Calculated properties

chalcopyrite MgGeAs$_2$
functional: r2SCAN+rVV10
shear modulus: 29 GPa
modulus of elasticity in tension: 75 GPa

NaH3Se2O6 (P21/c)
functional: r2SCAN+rVV10
shear modulus: 16 GPa
modulus of elasticity in tension: 41 GPa

chalcopyrite CdSnP2 (I-42d)
functional: r2SCAN
shear modulus: 32 GPa
modulus of elasticity in tension: 81 GPa

Hf$_2$BN (No. 63)
functional: r2SCAN
shear modulus: 147 GPa
modulus of elasticity in tension: 363 GPa